{"formula": "Si dangling bond (backed by three O) near the interface of SiO2 on Si(001) under 1.5% biaxial tension", "case": "3.6 Å into the amorphous SiO2 from interface 2, total charge 0, reaction: Si• + H2 → Si-H + H", "xc": "HSE06", "remark": "one path at one site in one model; this method missed its lab check", "energy of the initial state relative to the neutral dangling bond alone and H2 in the gas [eV]": 0.01, "energy of the transition state relative to the neutral dangling bond alone and H2 in the gas [eV]": 0.48, "energy of the final state relative to the neutral dangling bond alone and H2 in the gas [eV]": 0.33, "reaction energy from separated reactants to separated products [eV]": 0.31}
{"formula": "non-crystalline TiO2 with 4.1 surface OH groups per square nanometer", "case": "reaction O-H* + MoCl5 → O-MoCl4* + HCl at a full inhibitor layer of butanethiol (bound by BuSH + OH* → C4H9S* + H2O; 2.7 per nm²), in-plane cell area 1.46 nm², pressure of the gas 10 Pa", "xc": "transition-state theory on rev-vdW-DF2//r²SCAN+rVV10", "remark": "not checked against measurements; a lower path may exist; an unconfirmed saddle; one patch of a glass that a learned potential made; other bonds change too; with estimated vibrations", "log10 of the net rate per site in s⁻¹, ignoring competing reactions (250 °C)": -1.9, "log10 of the net rate per site in s⁻¹, ignoring competing reactions (400 °C)": -1.8, "log10 of the net rate per site in s⁻¹, ignoring competing reactions (550 °C)": -1.8}
{"formula": "amorphous Ga-Zn-O with Ga:Zn = 5:1", "case": "O atom (bonded to 3 Ga and 1 Zn at 1.86 to 2.08 Å), undefected host, quenched structure no. 2", "xc": "r²SCAN", "remark": "such values missed their lab check; a learned potential made the glass", "quadrupole coupling C_Q of ¹⁷O [MHz]": -1.34, "field-gradient asymmetry η": 0.69}
{"formula": "MoO2 adsorbed on Si-terminated Mo3Si(110)", "xc": "rev-vdW-DF2", "remark": "this method missed its lab check", "adsorption energy (negative if bound) [eV]": -5.83, "formation energy (against Mo(s), H2O(g) and H2(g)) [eV]": -1.56}
{"formula": "Bi/θ-TaN(0001) (single adatom, clean Ta-terminated surface)", "xc": "rev-vdW-DF2", "distance to the nearest Ta atom (at the easiest hop's saddle) [Å]": 2.82, "height above the clean surface's outermost atom (at the easiest hop's saddle) [Å]": 2.41, "Bader charge (at the easiest hop's saddle) [e]": -0.30, "magnitude of its Hirshfeld spin moment (at the easiest hop's saddle) [μB]": 0.00}
{"formula": "CCHCHC* + O* → CCHCC* + OH* on Mo(110)", "xc": "r²SCAN+rVV10//rev-vdW-DF2", "remark": "not checked against measurements", "reaction energy (each species adsorbed separately) [eV]": 1.12}
{"formula": "dissociation of gaseous AlH2⁺ into AlH and H⁺", "xc": "ωB97M-V//ωB97X-D3(BJ)", "remark": "not checked against measurements", "dissociation energy at 0 K [eV]": 8.41}
{"formula": "gas-phase dissociative electron attachment e⁻ + HfCl(NMe2)3 → Hf(NMe2)3⁻ + Cl", "xc": "B2GP-PLYP-D3(BJ)//ωB97X-D3(BJ)", "remark": "not checked against measurements", "thermochemical threshold energy at 0 K [eV]": 5.51}
{"formula": "SiBrCl3 adsorbed on Si-terminated ZrSi2(021) (axes c < a < b)", "xc": "rev-vdW-DF2", "zero-point energy change on adsorption [eV]": 0.02, "net Bader charge on the adsorbate [e]": -0.06, "work function change on adsorption (one adsorbate per 0.92 nm²) [eV]": -0.14, "highest harmonic wavenumber of the adsorbate [cm-1]": 586}
{"formula": "unsupported 6-cation-layer (100) slab cleaved from ferroelectric o-Hf0.5Zr0.5O2 (Pca21)", "case": "[001] polar axis, layer-by-layer Hf/Zr ordering, biaxial strain ε = +3%, adsorbate-free", "xc": "r²SCAN+rVV10", "remark": "not checked against measurements; it may have no barrier to the lower form; only metastable; the k-mesh can miss a band edge", "electron affinity (from the bulk band edge, polarization's positive face) [eV]": 3.98, "electron affinity (from the bulk band edge, polarization's negative face) [eV]": 3.50}
{"formula": "the reaction Al(Me-amd)(C2H5)* → Al(Me-amd)* + C2H5* on Al-terminated θ-CuAl2(001)", "case": "Me-amd: N,N'-dimethylacetamidinate", "xc": "harmonic transition-state theory on rev-vdW-DF2", "remark": "this method missed its lab check on barriers", "log10 of the forward rate constant in s⁻¹ (200 °C)": 4.8, "log10 of the forward rate constant in s⁻¹ (300 °C)": 6.1, "log10 of the forward rate constant in s⁻¹ (400 °C)": 7.0, "log10 of the backward rate constant in s⁻¹ (300 °C, per site at unit coverages)": 8.1}
{"formula": "RuCp2 adsorbed on Si(111), with one H on each top Si atom", "case": "associative (non-dissociative) adsorption at 0.87 nm⁻²", "xc": "RPBE-D3//r²SCAN+rVV10", "remark": "not checked against measurements", "adsorption energy (negative if bound) [eV]": -0.42}
{"formula": "Si substituting for Ni at the Σ3 (111)[1-10] symmetric tilt grain boundary in CsCl-type NiAl", "case": "solute concentration per unit boundary area: 1.76 nm⁻²", "xc": "PBEsol", "remark": "not checked against measurements", "segregation energy from the same sort of site in bulk NiAl (negative if bound) (most stable site) [eV]": -1.22}
{"formula": "V_O near the interface of amorphous HfO2 deposited on monolayer WSe2", "case": "2.0 Å into the amorphous HfO2 from interface 1, total charge 0, reaction: the O vacancy + H2 → 2 H on its cations", "xc": "RPBE", "remark": "one path at one site in one model; the H2 is bound to the site; a doubtful saddle; no saddle lies above both ends; not checked against measurements", "reverse barrier [eV]": 1.49}
{"formula": "CH3CCH3/W(110)", "xc": "rev-vdW-DF2", "remark": "this method missed its lab check", "formation energy (against CH4(g) and H2(g)) [eV]": 1.50}
{"formula": "a bilayer of α-In2Se3-type Ga2S3 (fourfold side up) on α-In2Se3-type Ga2S3 (fourfold side down) in AbBcA BcAaB stacking", "case": "sites lettered from the bottom, anions in capitals", "xc": "rev-vdW-DF2", "remark": "not checked against measurements", "interlayer shear mode of rigid layers [cm-1]": 17.5, "interlayer breathing mode of rigid layers [cm-1]": 28.2}